When CrO$_6$TbTe (P$\bar{3}$1c) is calculated with r2SCAN+U, the root-mean-square displacement of Tb along one axis at 0 K is 0.031 Å, the root-mean-square displacement of Cr along one axis at 0 K is 0.036 Å, the root-mean-square displacement of Te along one axis at 0 K is 0.028 Å and the root-mean-square displacement of O along one axis at 0 K is 0.053 Å.